| crystal | functional | remark | result |
|---|---|---|---|
| amorphous Si0.59Mg0.41O1.385N0.137 | r2SCAN+rVV10 | a learned potential made the glass | mass density ρ_m 2.714 g/cc; elastic modulus (E) 101 GPa; avg. CN of cations 4.24; average distance between bonded atoms 1.811 Å; ΔE_f -2.80 eV/atom |
| amorphous As50Te50 | r2SCAN+rVV10 | a learned potential made the glass | mass density ρ_m 5.349 g/cc; elastic modulus (E) 20.0 GPa; average CN 2.55; ΔE_f 0.122 eV/atom |
| amorphous Ge28Te48Se24 | r2SCAN+rVV10 | a learned potential made the glass | mass density ρ_m 5.023 g/cc; elastic modulus (E) 19.1 GPa; average CN 2.60; average distance between bonded atoms 2.570 Å; ΔE_f -0.0326 eV/atom |
| amorphous Ga18Te50S32 | r2SCAN+rVV10 | a learned potential made the glass | mass density ρ_m 4.775 g/cc; elastic modulus (E) 24.8 GPa; average CN 2.62; average distance between bonded atoms 2.526 Å; ΔE_f -0.237 eV/atom |
| amorphous Ge34Si8S34Se24 | r2SCAN+rVV10 | a learned potential made the glass | mass density ρ_m 3.547 g/cc; elastic modulus (E) 21.3 GPa; average CN 2.82; average distance between bonded atoms 2.349 Å; ΔE_f -0.279 eV/atom |
| amorphous Zr51Y20Au19Cu10 | r2SCAN | a learned potential made the glass | mass density ρ_m 7.913 g/cc; average CN 12.1; average distance between bonded atoms 3.173 Å; ΔE_f -0.225 eV/atom |
| amorphous Fe55Co34Ta11 | r2SCAN | a learned potential made the glass | mass density ρ_m 9.537 g/cc; average CN 12.7; average distance between bonded atoms 2.615 Å; ΔE_f 0.0714 eV/atom |
| amorphous Sb29Se36S35 | r2SCAN+rVV10 | a learned potential made the glass | mass density ρ_m 4.323 g/cc; elastic modulus (E) 18.7 GPa; average distance between bonded atoms 2.497 Å; ΔE_f -0.101 eV/atom |
| amorphous Fe63B16Al15Cr6 | r2SCAN | a learned potential made the glass | mass density ρ_m 6.489 g/cc; average CN 12.2; average distance between bonded atoms 2.512 Å; ΔE_f 0.00952 eV/atom |
| amorphous Zn50W20Ge15Si15 oxide | r2SCAN+rVV10 | a learned potential made the glass | mass density ρ_m 5.206 g/cc; elastic modulus (E) 64.8 GPa; avg. CN of cations 4.49; average distance between bonded atoms 1.873 Å; ΔE_f -2.05 eV/atom |
| amorphous Fe66B18Nb16 | r2SCAN | a learned potential made the glass | mass density ρ_m 7.621 g/cc; average CN 12.1; average distance between bonded atoms 2.555 Å; ΔE_f 0.0270 eV/atom |
| amorphous Sb29Ge26Te45 | r2SCAN+rVV10 | a learned potential made the glass | mass density ρ_m 5.753 g/cc; elastic modulus (E) 27.9 GPa; average CN 2.94; average distance between bonded atoms 2.790 Å; ΔE_f 0.0561 eV/atom |